With PBEsol with a finer k-mesh on r²SCAN+rVV10 geometries, we obtain for a short-circuited Ru(0001)/Hf₀.₅Zr₀.₅O₂(111)/Ru(0001) capacitor with a polar Pca2_1 film (6 cation planes thick, ordered alloy, hcp Ru strained to fit the film, abrupt single-domain model, polarization counted from cubic fluorite, polarized from bottom to top, with one O vacancy just above cation plane 1 from the bottom (by its place in the cubic fluorite), on a site that is threefold in the bulk, one per 45 Å², neutral cell) (remark: not checked against measurements) an uncorrected energy cost of creating a vacancy, taking O₂ at 0 K as the reference state of 5.02 eV.